Simulation summary

- nickel(II) bromide (NiBr2) in #166, 2D form, 3-layer slab: LDA IP 6.0 eV
- cubic rubidium selenide, (111) facet, 9.2 Å thick layer: PBE EA 1.3 eV